Relaxed structures from a DFT study of CH3C(CH2)NH2 adsorbed on Co/Si-terminated CoSi2(110)

They can include metastable forms and reference structures, such as a clean host or a free molecule. Learned potentials proposed many of the starting structures, and made any amorphous part.

A slab (C3Co30H7NSi60), relaxed in rev-vdW-DF2 with the first 54 atoms held:
101
Lattice="11.3475 0 0 -3.7825 10.6985 0 0 0 25" pbc="T T F"
Co 0 0 6
Si 6.935 0.446 6
Si 9.456 1.337 6
Co 5.043 1.783 6
Si 0.63 2.229 6
Si 3.152 3.12 6
Co -1.261 3.566 6
Si 5.674 4.012 6
Si 8.195 4.904 6
Co 3.783 5.349 6
Si -0.63 5.795 6
Si 1.891 6.687 6
Co -2.522 7.132 6
Si 4.413 7.578 6
Si 6.935 8.47 6
Co 2.522 8.915 6
Si -1.891 9.361 6
Si 0.63 10.253 6
Si 1.261 0.446 7.891
Co 8.195 0.892 7.891
Si 3.783 1.337 7.891
Si 6.304 2.229 7.891
Co 1.891 2.675 7.891
Si 8.826 3.12 7.891
Si 0 4.012 7.891
Co 6.935 4.458 7.891
Si 2.522 4.904 7.891
Si 5.043 5.795 7.891
Co 0.63 6.241 7.891
Si 7.565 6.687 7.891
Si -1.261 7.578 7.891
Co 5.674 8.024 7.891
Si 1.261 8.47 7.891
Si 3.782 9.361 7.891
Co -0.63 9.807 7.891
Si 6.304 10.253 7.891
Co 0 0 9.783
Si 6.935 0.446 9.783
Si 9.456 1.337 9.783
Co 5.043 1.783 9.783
Si 0.63 2.229 9.783
Si 3.152 3.12 9.783
Co -1.261 3.566 9.783
Si 5.674 4.012 9.783
Si 8.195 4.904 9.783
Co 3.783 5.349 9.783
Si -0.63 5.795 9.783
Si 1.891 6.687 9.783
Co -2.522 7.132 9.783
Si 4.413 7.578 9.783
Si 6.935 8.47 9.783
Co 2.522 8.915 9.783
Si -1.891 9.361 9.783
Si 0.63 10.253 9.783
Si 6.33 2.236 11.634
Co 1.868 2.697 11.65
Co 6.919 4.457 11.599
Co 0.645 6.246 11.578
Si 1.268 0.454 11.695
Co 8.186 0.864 11.654
Si 3.755 1.361 11.665
Si 8.812 3.119 11.676
Si -0.028 4.029 11.7
Si 2.538 4.919 11.689
Si 5.029 5.805 11.697
Si 7.555 6.668 11.664
Si -1.255 7.553 11.718
Co 5.695 8.032 11.65
Si 6.303 10.244 11.668
Si 1.299 8.463 11.758
Si 3.76 9.324 11.753
Co -0.629 9.791 11.756
Si 9.466 1.391 13.541
Co 5.109 1.874 13.451
Si 0.558 2.232 13.524
Si 3.186 3.158 13.496
Si 1.825 6.595 13.512
Co 8.818 6.864 13.511
Si 0.716 10.39 13.469
Co 7.525 10.68 13.504
Si 6.942 0.434 13.554
Co 10.001 3.662 13.562
Si 5.651 4.087 13.574
Si 7.974 4.754 13.634
Co 3.773 5.42 13.576
Si -0.463 5.804 13.573
Si 4.519 7.615 13.568
Si 7.014 8.384 13.594
Si -1.958 9.224 13.596
Co 2.543 8.81 13.73
C -1.02 9.105 15.315
C 0.312 9.864 15.304
H -0.877 8.027 15.502
N 1.524 8.975 15.538
H 1.24 8.066 15.921
H 3.261 1.004 16.081
H -1.689 9.483 16.105
H 2.153 9.412 16.22
C 4.092 0.317 16.301
H 5.025 0.901 16.255
H 0.177 10.632 17.33

A slab (C3Co30H7NSi60), relaxed in rev-vdW-DF2 with the first 54 atoms held:
101
Lattice="11.3475 0 0 -3.7825 10.6985 0 0 0 25" pbc="T T F"
Co 0 0 6
Si 6.935 0.446 6
Si 9.456 1.337 6
Co 5.043 1.783 6
Si 0.63 2.229 6
Si 3.152 3.12 6
Co -1.261 3.566 6
Si 5.674 4.012 6
Si 8.195 4.904 6
Co 3.783 5.349 6
Si -0.63 5.795 6
Si 1.891 6.687 6
Co -2.522 7.132 6
Si 4.413 7.578 6
Si 6.935 8.47 6
Co 2.522 8.915 6
Si -1.891 9.361 6
Si 0.63 10.253 6
Si 1.261 0.446 7.891
Co 8.195 0.892 7.891
Si 3.783 1.337 7.891
Si 6.304 2.229 7.891
Co 1.891 2.675 7.891
Si 8.826 3.12 7.891
Si 0 4.012 7.891
Co 6.935 4.458 7.891
Si 2.522 4.904 7.891
Si 5.043 5.795 7.891
Co 0.63 6.241 7.891
Si 7.565 6.687 7.891
Si -1.261 7.578 7.891
Co 5.674 8.024 7.891
Si 1.261 8.47 7.891
Si 3.782 9.361 7.891
Co -0.63 9.807 7.891
Si 6.304 10.253 7.891
Co 0 0 9.783
Si 6.935 0.446 9.783
Si 9.456 1.337 9.783
Co 5.043 1.783 9.783
Si 0.63 2.229 9.783
Si 3.152 3.12 9.783
Co -1.261 3.566 9.783
Si 5.674 4.012 9.783
Si 8.195 4.904 9.783
Co 3.783 5.349 9.783
Si -0.63 5.795 9.783
Si 1.891 6.687 9.783
Co -2.522 7.132 9.783
Si 4.413 7.578 9.783
Si 6.935 8.47 9.783
Co 2.522 8.915 9.783
Si -1.891 9.361 9.783
Si 0.63 10.253 9.783
Co 1.811 2.669 11.619
Co 6.968 4.498 11.596
Co 5.624 7.974 11.599
Co -0.569 9.834 11.615
Si 1.296 0.42 11.661
Si 3.752 1.389 11.676
Si 6.318 2.282 11.711
Si 8.825 3.132 11.699
Si 2.505 4.863 11.688
Si 5.022 5.747 11.711
Co 0.618 6.222 11.674
Si 7.566 6.742 11.67
Si -1.249 7.62 11.682
Si 1.258 8.448 11.66
Si 3.779 9.364 11.703
Si 6.302 10.166 11.662
Co 8.218 0.9 11.793
Si -0.074 3.999 11.763
Si 9.703 1.113 13.531
Co 4.899 2.078 13.517
Si 8.163 5.117 13.509
Si -0.727 5.851 13.544
Si 1.964 6.587 13.549
Co 2.471 8.872 13.484
Co -3.61 10.375 13.481
Si 6.776 0.555 13.6
Si 0.608 2.098 13.571
Co 9.95 3.583 13.642
Si 5.914 4.157 13.639
Co 3.807 5.121 13.575
Co -2.567 7.388 13.552
Si 4.367 7.474 13.551
Si 6.678 8.348 13.605
Si 0.666 10.418 13.591
Si 2.824 3.032 13.673
Si -1.536 9.449 13.691
C 8.983 1.339 15.325
N 9 2.851 15.345
C 7.567 0.764 15.367
H 8.042 3.224 15.412
H 3.831 10.443 15.79
H 6.894 1.35 16.021
H 9.514 3.194 16.166
C 9.869 0.81 16.443
H 10.88 1.247 16.396
H 6.194 10.417 16.359
H 9.427 1.042 17.428

A slab (C3Co30H7NSi60), relaxed in rev-vdW-DF2 with the first 54 atoms held:
101
Lattice="11.3475 0 0 -3.7825 10.6985 0 0 0 25" pbc="T T F"
Co 0 0 6
Si 6.935 0.446 6
Si 9.456 1.337 6
Co 5.043 1.783 6
Si 0.63 2.229 6
Si 3.152 3.12 6
Co -1.261 3.566 6
Si 5.674 4.012 6
Si 8.195 4.904 6
Co 3.783 5.349 6
Si -0.63 5.795 6
Si 1.891 6.687 6
Co -2.522 7.132 6
Si 4.413 7.578 6
Si 6.935 8.47 6
Co 2.522 8.915 6
Si -1.891 9.361 6
Si 0.63 10.253 6
Si 1.261 0.446 7.891
Co 8.195 0.892 7.891
Si 3.783 1.337 7.891
Si 6.304 2.229 7.891
Co 1.891 2.675 7.891
Si 8.826 3.12 7.891
Si 0 4.012 7.891
Co 6.935 4.458 7.891
Si 2.522 4.904 7.891
Si 5.043 5.795 7.891
Co 0.63 6.241 7.891
Si 7.565 6.687 7.891
Si -1.261 7.578 7.891
Co 5.674 8.024 7.891
Si 1.261 8.47 7.891
Si 3.782 9.361 7.891
Co -0.63 9.807 7.891
Si 6.304 10.253 7.891
Co 0 0 9.783
Si 6.935 0.446 9.783
Si 9.456 1.337 9.783
Co 5.043 1.783 9.783
Si 0.63 2.229 9.783
Si 3.152 3.12 9.783
Co -1.261 3.566 9.783
Si 5.674 4.012 9.783
Si 8.195 4.904 9.783
Co 3.783 5.349 9.783
Si -0.63 5.795 9.783
Si 1.891 6.687 9.783
Co -2.522 7.132 9.783
Si 4.413 7.578 9.783
Si 6.935 8.47 9.783
Co 2.522 8.915 9.783
Si -1.891 9.361 9.783
Si 0.63 10.253 9.783
Co 8.155 0.836 11.617
Si 6.337 2.236 11.632
Co 1.912 2.706 11.599
Co 0.606 6.218 11.598
Si 7.54 6.695 11.641
Co 5.689 8.052 11.647
Si 1.27 0.486 11.703
Si 3.778 1.369 11.669
Si 8.839 3.057 11.682
Si -0.006 3.977 11.701
Co 6.956 4.46 11.666
Si 2.542 4.933 11.695
Si 5.041 5.818 11.695
Si -1.27 7.574 11.714
Si 6.304 10.273 11.687
Si 1.269 8.434 11.754
Si 3.724 9.306 11.763
Co -0.627 9.807 11.753
Co 11.266 0.19 13.543
Co 5.124 1.887 13.455
Si 3.193 3.178 13.521
Si 8.307 4.767 13.547
Si -0.642 5.672 13.548
Si 1.733 6.537 13.537
Co 8.742 7.022 13.479
Si 0.726 10.388 13.467
Si 6.936 0.4 13.587
Si 9.212 1.23 13.64
Si 0.887 2.29 13.619
Co 10.149 3.327 13.566
Si 5.64 4.119 13.553
Co 3.766 5.467 13.591
Si 4.528 7.649 13.57
Si 6.959 8.568 13.592
Si -2.01 9.355 13.581
Co 2.496 8.746 13.736
C -1.054 9.149 15.281
C 0.288 9.887 15.297
H -0.914 8.056 15.373
N 1.479 8.972 15.544
H 1.177 8.081 15.956
H 3.247 1.033 16.07
H -1.705 9.464 16.114
H 2.125 9.412 16.209
C 4.069 0.336 16.297
H 5.009 0.911 16.264
H 0.139 10.65 17.323

A slab (C3Co30H7NSi60), relaxed in rev-vdW-DF2 with the first 54 atoms held:
101
Lattice="11.3475 0 0 -3.7825 10.6985 0 0 0 25" pbc="T T F"
Co 0 0 6
Si 6.935 0.446 6
Si 9.456 1.337 6
Co 5.043 1.783 6
Si 0.63 2.229 6
Si 3.152 3.12 6
Co -1.261 3.566 6
Si 5.674 4.012 6
Si 8.195 4.904 6
Co 3.783 5.349 6
Si -0.63 5.795 6
Si 1.891 6.687 6
Co -2.522 7.132 6
Si 4.413 7.578 6
Si 6.935 8.47 6
Co 2.522 8.915 6
Si -1.891 9.361 6
Si 0.63 10.253 6
Si 1.261 0.446 7.891
Co 8.195 0.892 7.891
Si 3.783 1.337 7.891
Si 6.304 2.229 7.891
Co 1.891 2.675 7.891
Si 8.826 3.12 7.891
Si 0 4.012 7.891
Co 6.935 4.458 7.891
Si 2.522 4.904 7.891
Si 5.043 5.795 7.891
Co 0.63 6.241 7.891
Si 7.565 6.687 7.891
Si -1.261 7.578 7.891
Co 5.674 8.024 7.891
Si 1.261 8.47 7.891
Si 3.782 9.361 7.891
Co -0.63 9.807 7.891
Si 6.304 10.253 7.891
Co 0 0 9.783
Si 6.935 0.446 9.783
Si 9.456 1.337 9.783
Co 5.043 1.783 9.783
Si 0.63 2.229 9.783
Si 3.152 3.12 9.783
Co -1.261 3.566 9.783
Si 5.674 4.012 9.783
Si 8.195 4.904 9.783
Co 3.783 5.349 9.783
Si -0.63 5.795 9.783
Si 1.891 6.687 9.783
Co -2.522 7.132 9.783
Si 4.413 7.578 9.783
Si 6.935 8.47 9.783
Co 2.522 8.915 9.783
Si -1.891 9.361 9.783
Si 0.63 10.253 9.783
Co 8.189 0.877 11.614
Co 1.868 2.661 11.644
Co 6.969 4.456 11.594
Si 5.083 5.8 11.642
Co 5.645 8.043 11.616
Si 1.232 0.445 11.698
Si 3.772 1.376 11.657
Si 6.321 2.235 11.669
Si 8.836 3.097 11.692
Si -0.018 3.996 11.699
Si 2.536 4.86 11.659
Si 7.542 6.698 11.683
Si -1.286 7.57 11.695
Si 1.273 8.472 11.695
Si 3.744 9.36 11.749
Co -0.621 9.803 11.744
Si 6.298 10.258 11.697
Co 0.638 6.246 11.774
Si -0.808 5.733 13.447
Si -2.057 9.326 13.443
Si 0.773 10.347 13.421
Co 5.066 1.817 13.512
Si 0.628 2.229 13.523
Si 3.185 3.133 13.518
Si 5.763 4.024 13.538
Co 3.874 5.32 13.466
Si 2.058 6.635 13.49
Co 11.293 0.016 13.579
Si 6.999 0.519 13.588
Si 9.355 1.301 13.575
Co 10.064 3.519 13.575
Si 8.12 4.853 13.576
Co 8.749 7.124 13.562
Si 4.454 7.573 13.573
Si 6.818 8.46 13.59
Co 2.504 8.918 13.708
H 0.057 8.706 15.181
C 1.058 9.172 15.233
N 1.712 6.81 15.44
C 2.146 8.236 15.54
H 0.756 6.639 15.786
H 2.356 6.173 15.923
H 1.069 10.061 15.877
H 3.978 7.871 16.633
C 3.079 8.505 16.692
H 3.41 9.551 16.671
H 2.578 8.313 17.66

A slab (C3Co30H7NSi60), relaxed in rev-vdW-DF2 with the first 54 atoms held:
101
Lattice="11.3475 0 0 -3.7825 10.6985 0 0 0 25" pbc="T T F"
Co 0 0 6
Si 6.935 0.446 6
Si 9.456 1.337 6
Co 5.043 1.783 6
Si 0.63 2.229 6
Si 3.152 3.12 6
Co -1.261 3.566 6
Si 5.674 4.012 6
Si 8.195 4.904 6
Co 3.783 5.349 6
Si -0.63 5.795 6
Si 1.891 6.687 6
Co -2.522 7.132 6
Si 4.413 7.578 6
Si 6.935 8.47 6
Co 2.522 8.915 6
Si -1.891 9.361 6
Si 0.63 10.253 6
Si 1.261 0.446 7.891
Co 8.195 0.892 7.891
Si 3.783 1.337 7.891
Si 6.304 2.229 7.891
Co 1.891 2.675 7.891
Si 8.826 3.12 7.891
Si 0 4.012 7.891
Co 6.935 4.458 7.891
Si 2.522 4.904 7.891
Si 5.043 5.795 7.891
Co 0.63 6.241 7.891
Si 7.565 6.687 7.891
Si -1.261 7.578 7.891
Co 5.674 8.024 7.891
Si 1.261 8.47 7.891
Si 3.782 9.361 7.891
Co -0.63 9.807 7.891
Si 6.304 10.253 7.891
Co 0 0 9.783
Si 6.935 0.446 9.783
Si 9.456 1.337 9.783
Co 5.043 1.783 9.783
Si 0.63 2.229 9.783
Si 3.152 3.12 9.783
Co -1.261 3.566 9.783
Si 5.674 4.012 9.783
Si 8.195 4.904 9.783
Co 3.783 5.349 9.783
Si -0.63 5.795 9.783
Si 1.891 6.687 9.783
Co -2.522 7.132 9.783
Si 4.413 7.578 9.783
Si 6.935 8.47 9.783
Co 2.522 8.915 9.783
Si -1.891 9.361 9.783
Si 0.63 10.253 9.783
Co 8.133 0.901 11.617
Co 1.914 2.679 11.6
Co 6.947 4.437 11.619
Co 5.71 8.023 11.633
Si 3.818 9.36 11.638
Si 1.238 0.486 11.699
Si 3.794 1.354 11.725
Si 6.245 2.227 11.741
Si 8.832 3.101 11.689
Si -0.006 3.978 11.708
Si 2.551 4.915 11.687
Si 5.056 5.785 11.695
Co 0.619 6.211 11.665
Si 7.559 6.663 11.658
Si -1.259 7.572 11.693
Si 1.264 8.438 11.676
Si 6.261 10.275 11.664
Co -0.634 9.824 11.786
Co 11.193 0.176 13.515
Si 3.056 3.181 13.524
Si 5.758 4.02 13.545
Si -0.714 5.742 13.521
Si 1.959 6.687 13.487
Co 8.758 7.104 13.5
Co 2.654 8.875 13.46
Si -2.085 9.389 13.497
Si 0.787 10.194 13.523
Si 6.898 0.47 13.596
Si 9.184 1.303 13.634
Si 0.766 2.308 13.599
Co 10.097 3.433 13.569
Si 8.204 4.83 13.564
Co 3.833 5.325 13.584
Si 4.505 7.539 13.552
Si 6.91 8.562 13.605
Co 4.908 1.846 13.7
C 3.916 1.065 15.336
N -1.331 9.709 15.313
C 0.079 10.234 15.315
H 2.92 1.496 15.528
H -1.357 8.784 15.768
H -1.97 10.328 15.841
H 4.62 1.436 16.099
H 0.9 8.467 16.291
C 0.887 9.563 16.414
H 1.93 9.91 16.379
H 0.478 9.815 17.41
